1. CrFeSb4 (P2/m, no. 10): r2SCAN magnetic moment 0.0 μB per atom
2. ZnTe, doped with 10^17 cm⁻³ P, grown at 900 °C with anion share 0.4: r2SCAN (remark: an upper limit) log10 of the compensating charge per cm³ 12